Formula & Space group & System & Method & Remark & Result \\
\hline
ceria (CeO2) & - & substitutional Ge on the Ce site & r2SCAN with HSE06 band edges & a further charge may be stable & highest stable defect charge state 4 e; lower limit of the stable charge states 0.00 e \\
interstitial H near the interface of amorphous Al2O3 on amorphous InGaZnO4 & - & 0.5 Å into the amorphous InGaZnO4 from interface 1, bonded to 1 O at charge +1, bonded to 1 Ga + 1 Zn at charge -1 & hybrid DFT (HSE06) & one site in one model; shallow levels aren't counted & stable charge state across the a-InGaZnO4 band gap 1 e \\
aqueous cleavage of the Ga-O bond of [Ga(H2O)5-OH2]³⁺ by water & - & 3 extra explicit H2O, pure water, water-exchange reaction & PBE0-D3(BJ)/SMD//B3LYP-D4 & this method missed its lab check; continuum solvation is poor at so high a charge & ΔG(separated reactants → reactant complex) at 25 °C -50.5 kJ/mol; Gibbs energy of activation Δ‡G from separated reactants (gallium–oxygen bond cleavage, T = 25 °C) -4.9 kJ/mol; product-complex free energy at 25 °C, referenced to the free reactants -45.9 kJ/mol \\
isolated neutral As–W atom pair & - & most stable electronic state found, plus sign indicates excess positive charge on the W side & scalar-relativistic r2SCAN & - & dipole moment with the atoms 0.8 Å apart -0.26 D; dipole moment with the atoms 0.9 Å apart -0.22 D; dipole moment with the atoms 1 Å apart -0.15 D; dipole moment with the atoms 1.1 Å apart -0.07 D; dipole moment with the atoms 1.2 Å apart -1.17 D; dipole moment with the atoms 1.3 Å apart -1.37 D \\
AsGa & - & vacancy-Si pair (V_As–Si_Ga), overall spin moment 1 μB when the defect charge is +1, 0 μB when it is 0 & DD-r2SCAN & one charge is never the lowest (negative U) & ΔQ (+1/0) 2.79 amu^½ Å; largest shift in atomic position between the relaxed +1 and 0 charge states 0.29 Å \\
NW2 & I4_1/amd & - & LAK & not checked against measurements; the lattice has imaginary phonons at 295 K in one or more functionals & ballistic conductance per unit area across the (001) plane 0.715 ×10¹⁵ S/m²; ballistic conductance per unit area across the (100) plane 0.867 ×10¹⁵ S/m²; ballistic conductance per unit area across the (110) plane 0.861 ×10¹⁵ S/m²; ballistic conductance per unit area across the (101) plane 0.859 ×10¹⁵ S/m²; ballistic conductance per unit area across the (111) plane 0.860 ×10¹⁵ S/m²; ballistic conductance per area, mean over all planes 0.839 ×10¹⁵ S/m² \\
interstitial Al atom in a-SiOₓ (x = 1.5) & - & q = +2 e, Fermi level in mid-gap, arithmetic mean over the global-minimum sites of the cells & HSE06 on r2SCAN geometries & not checked against measurements; the glass is a bond-switching model; charge or spin leaves the guest in some cells & solution energy relative to an isolated Al atom 0.39 eV \\
gas-phase reaction C6H5NH2 + cyclo[CH2SiH2CH2SiH2] → C6H5NHSiH2CH2SiH2CH3 & - & second reactant: a molecular model of a carbosilane ring of two Si; surface modeled: a low-k organosilicate & r2SCAN-D4//ωB97X-D3(BJ) & not checked against measurements & enthalpy of the singlet transition state relative to the separated reactants at 298 K 134.6 kJ/mol \\